{"formula": "InRh₂Pu₂", "sg": "P4/mbm, no. 127", "xc": "PBEsol", "density of states within about 0.2 eV of the Fermi level [states/eV per atom]": 2.713, "spin polarisation near the Fermi level [%]": 82.66, "largest spin moment on one atom [μB]": 4.570}
{"formula": "NaVS2", "sg": "R3m", "xc": "LDA", "remark": "not the ground state", "density of states within about 0.2 eV of the Fermi level [states/eV per atom]": 1.099, "mean Fermi velocity [10⁵ m/s]": 0.932, "spin polarisation near the Fermi level [%]": 86.73, "largest spin moment on one atom [μB]": 1.694}
{"formula": "NiPt₄Ag₅", "sg": "Pmmm, no. 47", "xc": "HSE06", "density of states within about 0.2 eV of the Fermi level [states/eV per atom]": 0.290, "spin polarisation near the Fermi level [%]": -1.61, "largest spin moment on one atom [μB]": 0.968}
{"formula": "Ga₂STe₂", "sg": "R-3m, no. 166", "xc": "vdW-DF2", "density of states within about 0.2 eV of the Fermi level [states/eV per atom]": 0.586}
{"formula": "TlInSe", "sg": "C2/m", "case": "+0.5% biaxial strain in the (001) plane", "xc": "PBEsol", "density of states within about 0.2 eV of the Fermi level [states/eV per atom]": 0.250, "energy relative to the unstrained cell [meV/atom]": 0.025, "mean in-plane stress, positive in tension [GPa]": 0.114}
{"formula": "MnCd2", "sg": "P4/mmm", "xc": "HSE06", "remark": "not the ground state", "density of states within about 0.2 eV of the Fermi level [states/eV per atom]": 0.370, "spin polarisation near the Fermi level [%]": -33.77, "largest spin moment on one atom [μB]": 4.092}
{"formula": "Au₄In₂SbAs", "sg": "I4/mmm, no. 139", "xc": "WC", "remark": "doubtful", "density of states within about 0.2 eV of the Fermi level [states/eV per atom]": 0.446}
{"formula": "Nd2FeRhO6", "sg": "P4/mmm", "xc": "PBEsol", "density of states within about 0.2 eV of the Fermi level [states/eV per atom]": 1.861, "spin polarisation near the Fermi level [%]": 65.81, "largest spin moment on one atom [μB]": 3.038}
{"formula": "Sc₂Mg₄N", "sg": "I4/mmm, no. 139", "xc": "r2SCAN", "density of states within about 0.2 eV of the Fermi level [states/eV per atom]": 0.924, "shear modulus (Hill average) [GPa]": 38.52, "Young's modulus (Hill average) [GPa]": 94.83, "elastic constant C11 [GPa]": 102.3, "elastic constant C12 [GPa]": 49.36, "elastic constant C13 [GPa]": 37.66}
{"formula": "CaZnSi", "sg": "P-6m2", "xc": "SCAN+rVV10", "density of states within about 0.2 eV of the Fermi level [states/eV per atom]": 0.357, "mean Fermi velocity [10⁵ m/s]": 5.368}
{"formula": "PtCuF4", "sg": "Immm", "xc": "r2SCAN-L", "density of states within about 0.2 eV of the Fermi level [states/eV per atom]": 0.367, "spin polarisation near the Fermi level [%]": -83.55, "largest spin moment on one atom [μB]": 0.513}
{"formula": "Co₃Sr", "sg": "R-3m, no. 166", "xc": "LDA", "density of states within about 0.2 eV of the Fermi level [states/eV per atom]": 1.194, "mean Fermi velocity [10⁵ m/s]": 2.622, "spin polarisation near the Fermi level [%]": -42.75, "largest spin moment on one atom [μB]": 1.389}
{"formula": "Zn₄Ag₃CuLi", "sg": "Imm2, no. 44", "case": "+1.5% biaxial strain in the (010) plane", "xc": "r2SCAN+SOC", "density of states within about 0.2 eV of the Fermi level [states/eV per atom]": 0.256}
{"formula": "GaV₂C MAX phase", "case": "+1.2% biaxial strain in the (10-10) plane", "xc": "PBEsol", "density of states within about 0.2 eV of the Fermi level [states/eV per atom]": 0.574, "energy relative to the unstrained cell [meV/atom]": 4.168, "mean in-plane stress, positive in tension [GPa]": 4.731}
{"formula": "HfN", "sg": "P-62m, no. 189", "case": "+3% biaxial strain in the (0001) plane", "xc": "PBEsol", "density of states within about 0.2 eV of the Fermi level [states/eV per atom]": 0.633, "energy relative to the unstrained cell [meV/atom]": 31.73, "mean in-plane stress, positive in tension [GPa]": 13.69}
{"formula": "Rh₂ScYbTe₂", "sg": "P-4m2, no. 115", "case": "-0.5% biaxial strain in the (001) plane", "xc": "HSE06", "density of states within about 0.2 eV of the Fermi level [states/eV per atom]": 0.370}
{"formula": "NiCoRuV", "sg": "Pmmm, no. 47", "xc": "AM05", "density of states within about 0.2 eV of the Fermi level [states/eV per atom]": 0.969, "mean Fermi velocity [10⁵ m/s]": 2.732, "spin polarisation near the Fermi level [%]": 5.05, "largest spin moment on one atom [μB]": 0.525}
{"formula": "Al₂GaPdIr₂Hf₃", "sg": "Amm2, no. 38", "xc": "LDA", "density of states within about 0.2 eV of the Fermi level [states/eV per atom]": 0.429}
{"formula": "Sn₃Ge₂", "sg": "Imm2, no. 44", "case": "-0.5% uniaxial strain along [001]", "xc": "PBEsol", "density of states within about 0.2 eV of the Fermi level [states/eV per atom]": 0.089, "energy relative to the unstrained cell [meV/atom]": 0.142, "uniaxial stress, positive in tension [GPa]": -0.246}
{"formula": "cubic SrVO3", "sg": "Pm-3m", "xc": "r2SCAN", "density of states within about 0.2 eV of the Fermi level [states/eV per atom]": 0.330}
{"formula": "Ca2RuZnO6", "sg": "I4/m", "xc": "WC", "density of states within about 0.2 eV of the Fermi level [states/eV per atom]": 0.352, "spin polarisation near the Fermi level [%]": 96.07, "largest spin moment on one atom [μB]": 0.960}
{"formula": "Pd₃Y₂Mg", "sg": "P4/mmm, no. 123", "xc": "LDA", "remark": "doubtful: the k-mesh, or the interpolation on it, may be too coarse", "density of states within about 0.2 eV of the Fermi level [states/eV per atom]": 0.480}
{"formula": "Al₅PdTb", "sg": "P4/mmm, no. 123", "xc": "LDA (VWN)", "density of states within about 0.2 eV of the Fermi level [states/eV per atom]": 1.550, "spin polarisation near the Fermi level [%]": -82.64, "largest spin moment on one atom [μB]": 5.871}
{"formula": "Sn₃PdP₄", "sg": "I-42m, no. 121", "xc": "SG4", "density of states within about 0.2 eV of the Fermi level [states/eV per atom]": 0.086}
{"formula": "GaAg₂Ca₃", "sg": "P4/mmm, no. 123", "case": "+1% biaxial strain in the (100) plane", "xc": "PBEsol", "density of states within about 0.2 eV of the Fermi level [states/eV per atom]": 0.611, "energy relative to the unstrained cell [meV/atom]": 1.279, "mean in-plane stress, positive in tension [GPa]": 0.843}
{"formula": "α-W", "case": "-0.75% uniaxial strain along [111]", "xc": "PBEsol", "density of states within about 0.2 eV of the Fermi level [states/eV per atom]": 0.459, "mean Fermi velocity [10⁵ m/s]": 8.104, "energy relative to the unstrained cell [meV/atom]": 1.449, "uniaxial stress, positive in tension [GPa]": -3.287}
{"formula": "Hg₈Ni", "sg": "I4/mmm, no. 139", "xc": "PBEsol", "density of states within about 0.2 eV of the Fermi level [states/eV per atom]": 0.503}
{"formula": "Ga₂Ir₂Mg", "sg": "P4/mbm, no. 127", "xc": "LDA", "density of states within about 0.2 eV of the Fermi level [states/eV per atom]": 0.243}
{"formula": "CuAg₂S₂", "sg": "P2₁/c, no. 14", "case": "at 16 GPa", "xc": "PBEsol", "density of states within about 0.2 eV of the Fermi level [states/eV per atom]": 0.345}
{"formula": "SnCa₂Ba", "sg": "Cmcm, no. 63", "xc": "PBEsol", "density of states within about 0.2 eV of the Fermi level [states/eV per atom]": 0.597, "shear modulus (Hill average) [GPa]": 12.68, "Young's modulus (Hill average) [GPa]": 32.20, "Poisson's ratio (Hill average)": 0.269, "longitudinal speed of sound in a polycrystal [km/s]": 3.315, "transverse speed of sound in a polycrystal [km/s]": 1.863}
{"formula": "Zr₄CoN₅", "sg": "I4/m, no. 87", "xc": "MS0", "remark": "not the ground state", "density of states within about 0.2 eV of the Fermi level [states/eV per atom]": 0.222, "spin polarisation near the Fermi level [%]": 6.39, "largest spin moment on one atom [μB]": 2.042}
{"formula": "ZnCu₂Rh₂", "sg": "R-3m, no. 166", "xc": "r2SCAN+rVV10", "density of states within about 0.2 eV of the Fermi level [states/eV per atom]": 0.762}